DFT (r2SCAN) gives an O vacancy near the interface of GeO2 on Ge(001) (2.7 Å into the amorphous GeO2 from interface 1, at a site bonded to 2 Ge) (remark: one site in one model; shallow levels aren't counted) a stable charge across the gap of Ge of 0.00 e.